First-principles data

When neutral interstitial Li (Li$_\text{i}$) in CsClF$_{6}$ (No. 148) (24 atoms per supercell) is calculated with PBEsol+D3, the net spin magnetic moment per cell is 1 μ_B and the maximum local spin moment is 0.414 μ_B.
We ran r2SCAN on a neutral P-site vacancy (V$_\text{P}$) (next to 3 Ga and 1 In) in Ga$_{2}$InP$_{3}$ (No. 3) (24 atoms per supercell) (remark: doubtful) and found that its net spin magnetic moment per cell is 0.333 μ_B and its maximum local spin moment is 0.048 μ_B.
When Pt substituting for Ag (5-fold site) in Ag2HPO4 (P3112) (1 in 6) is calculated with MGGAC, the net spin magnetic moment per cell is 0.999 μ_B and the maximum local spin moment is 0.457 μ_B.
We ran vdW-DF on Hf substituting for Nb in KNbO3 (P4mm) (1 in 6) (remark: doubtful: the moment doesn't fit the electron count, so bands are partly filled on this k-mesh) and found that its net spin magnetic moment per cell is 0.520 μ_B and its maximum local spin moment is 0.048 μ_B.
When Hf incorporated on the Ni sublattice (Hf$_\text{Ni}$) in γ-nickel orthosilicate (on 1 of 8 sublattice sites) is calculated with vdW-DF, the net spin magnetic moment per cell is 12 μ_B and the maximum local spin moment is 1.525 μ_B.
When Cr incorporated on the Hg sublattice (Cr$_\text{Hg}$) in stannite-type SnHgCu$_{2}$Te$_{4}$ (on 1 of 4 sublattice sites) is calculated with r2SCAN, the net spin magnetic moment per cell is 4.028 μ_B and the maximum local spin moment is 3.919 μ_B.
When Pb incorporated on the In sublattice (Pb$_\text{In}$) (site 1 of 5) in Ga$_{2}$In$_{5}$P$_{2}$As$_{5}$ (No. 8) (on 1 of 20 sublattice sites) is calculated with r²SCAN+rVV10 (remark: doubtful), the net spin magnetic moment per cell is 0.333 μ_B and the maximum local spin moment is 0.041 μ_B.
We ran r2SCAN on P substituting for N (site 1 of 3) in a sheet of CuB2C8N8 (1 in 8) and found that its net spin magnetic moment per cell is 1 μ_B and its maximum local spin moment is 0.753 μ_B.
When neutral interstitial Li (Li$_\text{i}$) in GaIn$_{2}$BP$_{4}$ (No. 6) (32 atoms per supercell) is calculated with HSE06 (remark: doubtful), the net spin magnetic moment per cell is 1 μ_B.
When Au incorporated on the P sublattice (Au$_\text{P}$) in wurtzite-derived Mg$_{2}$PN$_{3}$ (doped with 25% gold) is calculated with EV93, the net spin magnetic moment per cell is 1.999 μ_B and the maximum local spin moment is 0.483 μ_B.
We ran r²SCAN+rVV10 on Mn incorporated on the Cd sublattice (Mn$_\text{Cd}$) in tetragonal copper cadmium germanium selenide (on 1 of 4 sublattice sites) and found that its net spin magnetic moment per cell is 4.999 μ_B and its maximum local spin moment is 4.408 μ_B.
When W incorporated on the Ge sublattice (W$_\text{Ge}$) in GeCu$_{2}$O$_{4}$ (No. 70) (on 1 of 4 sublattice sites) is calculated with BEEF-vdW, the net spin magnetic moment per cell is 0.001 μ_B and the maximum local spin moment is 0.472 μ_B.
We ran r2SCAN on Sn incorporated on the In sublattice (Sn$_\text{In}$) in GaInS$_{3}$ (No. 169) (on 1 of 6 sublattice sites) and found that its net spin magnetic moment per cell is 1 μ_B and its maximum local spin moment is 0.204 μ_B.
When the neutral Mo self-interstitial (Mo$_\text{i}$) in molybdenum(VI) dichloride dioxide (No. 9) (30 atoms per supercell) is calculated with LDA, the net spin magnetic moment per cell is 2.003 μ_B and the maximum local spin moment is 2.580 μ_B.
When As incorporated on the O sublattice (As$_\text{O}$) (site 2 of 7) in magnesium pyrovanadate (No. 2) (doped with 7.14% arsenic) is calculated with LAK, the net spin magnetic moment per cell is 1 μ_B and the maximum local spin moment is 0.910 μ_B.
When a neutral Ni-site vacancy (V$_\text{Ni}$) (site 3 of 3) in Ni$_{3}$PtO$_{6}$ (No. 146) (40 atoms per supercell) is calculated with HLE16 (remark: doubtful), the net spin magnetic moment per cell is 0.003 μ_B and the maximum local spin moment is 1.426 μ_B.
We ran r2SCAN on Mn incorporated on the Co sublattice (Mn$_\text{Co}$) in double perovskite CoSr$_{2}$TeO$_{6}$ (on 1 of 4 sublattice sites) and found that its net spin magnetic moment per cell is 14 μ_B and its maximum local spin moment is 4.280 μ_B.
When Sn incorporated on the Se sublattice (Sn$_\text{Se}$) (site 1 of 2) in epsilon-indium monoselenide (on 1 of 16 sublattice sites) is calculated with HSE06+D3(BJ) (remark: doubtful), the net spin magnetic moment per cell is 2 μ_B and the maximum local spin moment is 0.553 μ_B.
We ran PBEsol on a neutral P-site vacancy (V$_\text{P}$) (next to 3 Ag, 1 Cd and 3 La) in CdAgLaP$_{2}$ (No. 156) (45 atoms per supercell) (remark: doubtful) and found that its net spin magnetic moment per cell is 0.250 μ_B and its maximum local spin moment is 0.018 μ_B.
When Ir incorporated on the Zn sublattice (Ir$_\text{Zn}$) in LiNbO3-type zinc metatitanate (on 1 of 8 sublattice sites) is calculated with optB86b-vdW (remark: doubtful: the moment doesn't fit the electron count, so bands are partly filled on this k-mesh), the net spin magnetic moment per cell is 0.574 μ_B and the maximum local spin moment is 0.080 μ_B.
When a neutral Cu antisite on the Sr site (Cu$_\text{Sr}$) in CuSr$_{2}$B$_{2}$O$_{6}$ (No. 14) (44 atoms per supercell) is calculated with LDA+U (remark: doubtful), the net spin magnetic moment per cell is 1 μ_B and the maximum local spin moment is 0.613 μ_B.
We ran AM05 on Li incorporated on the Mg sublattice (Li$_\text{Mg}$) in magnesium sulfate (No. 31) (on 1 of 4 sublattice sites) and found that its net spin magnetic moment per cell is 0.980 μ_B and its maximum local spin moment is 0.121 μ_B.
We ran r²SCAN+rVV10 on neutral interstitial Cu (Cu$_\text{i}$) in MnCaCsCl$_{6}$ (No. 5) (27 atoms per supercell) (remark: doubtful: the moment doesn't fit the electron count, so bands are partly filled on this k-mesh) and found that its net spin magnetic moment per cell is 14.49 μ_B and its maximum local spin moment is 4.408 μ_B.
We ran PBEsol on Ni incorporated on the vanadium sublattice (Ni$_\text{V}$) in zircon-type yttrium orthovanadate (on 1 of 8 sublattice sites) and found that its net spin magnetic moment per cell is 1 μ_B and its maximum local spin moment is 0.479 μ_B.